Simulation summary

We ran Tersoff (force field) on trigonal GeSi₂ [P3̄m1] (-2.4% uniaxial deformation along [11̄00]) and found that its lowest zone-center optical phonon frequency (negative if imaginary) is 112.9 cm^-1.